Calculated properties

When IrBa₂O₆ in Fm3̄m is calculated with r2SCAN, the states at Fermi level with spin-orbit coupling is 0.54 per eV per atom.

We ran r2SCAN on Sn₄Rh₅Ca₂ in Fmmm and found that its states at Fermi level with spin-orbit coupling is 0.41 per eV per atom.

We ran r²SCAN+U on V₃SrTl₂F₁₂ in C2/m and found that its states at Fermi level with spin-orbit coupling is 0.21 per eV per atom.

When PtVTi₂ in P4₂/mmc is calculated with r2SCAN, the states at Fermi level with spin-orbit coupling is 0.93 per eV per atom and the cohesive energy with spin-orbit coupling is 5.40 eV/atom.

We ran r2SCAN on CuPt₃Eu₂Si₄ in P4̄m2 and found that its states at Fermi level with spin-orbit coupling is 0.80 per eV per atom.

When PdLa₄PTe₂ in P2/m is calculated with r²SCAN+rVV10, the states at Fermi level with spin-orbit coupling is 0.69 per eV per atom.

When AlAu₃Ca₂ in Fmmm is calculated with r2SCAN, the states at Fermi level with spin-orbit coupling is 0.55 per eV per atom.

We ran r2SCAN on Bi₃GaIn₁₂ in P4/mmm and found that its states at Fermi level with spin-orbit coupling is 0.49 per eV per atom.

We ran r2SCAN on ZnPtCa₂ in P4/mmm and found that its states at Fermi level with spin-orbit coupling is 0.54 per eV per atom and its cohesive energy with spin-orbit coupling is 3.26 eV/atom.

We ran r2SCAN on Pt₃PdFe₂ in Fddd and found that its states at Fermi level with spin-orbit coupling is 0.57 per eV per atom.

We ran r2SCAN on CoHf₂P₂ in P6₃/mmc and found that its states at Fermi level with spin-orbit coupling is 0.26 per eV per atom and its cohesive energy with spin-orbit coupling is 5.86 eV/atom.

When SnAlCa₂ in P2₁/m is calculated with r2SCAN, the states at Fermi level with spin-orbit coupling is 0.39 per eV per atom.

We ran r²SCAN+rVV10 on Sr2SnBi2 in Immm and found that its states at Fermi level with spin-orbit coupling is 0.40 per eV per atom.

We ran r2SCAN on Pt3ZnSi5 in C2/c and found that its states at Fermi level with spin-orbit coupling is 0.21 per eV per atom and its cohesive energy with spin-orbit coupling is 4.97 eV/atom.

We ran r2SCAN on Hf5Ti5Ge6 in Amm2 and found that its states at Fermi level with spin-orbit coupling is 0.47 per eV per atom.

When RhSnS3 in P21/m is calculated with r²SCAN+rVV10, the states at Fermi level with spin-orbit coupling is 0.37 per eV per atom.

When Ir₃MgSr₂Sb₄ in P4̄m2 is calculated with r2SCAN, the states at Fermi level with spin-orbit coupling is 0.49 per eV per atom.

We ran r2SCAN on Au₂RhBa₆ in P2₁/c and found that its states at Fermi level with spin-orbit coupling is 0.67 per eV per atom.

When ordered Ba₀.₅Sr₀.₅Sn in Pmc2₁ is calculated with r2SCAN, the states at Fermi level with spin-orbit coupling is 0.34 per eV per atom.

When CoPdSb in P4/nmm is calculated with r2SCAN, the states at Fermi level with spin-orbit coupling is 0.23 per eV per atom.

When Sn₃AgBa₂ in Fmmm is calculated with r2SCAN, the states at Fermi level with spin-orbit coupling is 0.23 per eV per atom.

We ran r2SCAN on YbP₅ in P2₁/m and found that its states at Fermi level with spin-orbit coupling is 0.82 per eV per atom.

We ran r2SCAN on Pt₅Ca₂P₂ in P4/mmm and found that its states at Fermi level with spin-orbit coupling is 0.28 per eV per atom and its cohesive energy with spin-orbit coupling is 4.97 eV/atom.

We ran r2SCAN on Sc₅Sb₂As₂ in Cmce and found that its states at Fermi level with spin-orbit coupling is 0.57 per eV per atom.

When Ir₆RhW₅ in Immm is calculated with r2SCAN, the states at Fermi level with spin-orbit coupling is 0.51 per eV per atom and the cohesive energy with spin-orbit coupling is 7.07 eV/atom.

When Au₂Cu₃Pd₄ in C2/m is calculated with r2SCAN, the states at Fermi level with spin-orbit coupling is 0.48 per eV per atom.

We ran r²SCAN+rVV10 on AgPtSb₆ in C2/m and found that its states at Fermi level with spin-orbit coupling is 0.43 per eV per atom.

When Sr2Rh3PdBi4 in P-4m2 is calculated with r²SCAN+rVV10, the states at Fermi level with spin-orbit coupling is 0.62 per eV per atom.

When YLa₄Te₅ in I4/mmm is calculated with r²SCAN+rVV10, the states at Fermi level with spin-orbit coupling is 0.64 per eV per atom.

We ran r2SCAN on Ga₃FeHf₃Ge₂ in P6̄2m and found that its states at Fermi level with spin-orbit coupling is 0.52 per eV per atom.

When Mg8PtBi2 in C2/m is calculated with r2SCAN, the states at Fermi level with spin-orbit coupling is 0.29 per eV per atom.

When Hf₆C₂N₃ in P3̄1m is calculated with r2SCAN, the states at Fermi level with spin-orbit coupling is 0.24 per eV per atom and the cohesive energy with spin-orbit coupling is 7.37 eV/atom.